Simulation summary

Calculations on the reaction Co(acac)2* → Co(acac)* + acac* on Co/Si-terminated CoSi(100) precovered with 14.1 Si per nm² (1.56 nm² cell, acac: acetylacetonate) with rev-vdW-DF2 (remark: this method missed its lab check on clean surfaces' barriers; the surface itself rearranges; DFT didn't follow the whole path) yield a saddle-point energy with respect to the gaseous reactant of -1.52 eV.